Calculations on Mg$_5$O$_4$(OH)$_2$ in P$\bar{3}$m1 with r²SCAN+rVV10 yield a computed band gap of 4.9 eV. With HSE06 hybrid DFT, we obtain for Rb$_2$CuCoBr$_6$ in P$\bar{1}$ a computed band gap of 1.5 eV.